* Lu3Y2Ge3 [Amm2]: r²SCAN enthalpy of formation -0.89 eV atom⁻¹
* BiPt2Te3 [P3m1]: r²SCAN density 10.44 g/cm³, energy above the lowest-energy combination of other phases -2 meV atom⁻¹, E_coh 3.81 eV atom⁻¹, density of states at the Fermi level 0.27 per eV per atom